Simulation summary

When the reaction CHNH* → CNH* + H* on Ni(111) is calculated with optB88-vdW//rev-vdW-DF2 (remark: not checked against measurements), the reaction energy with each species adsorbed separately is -0.17 eV.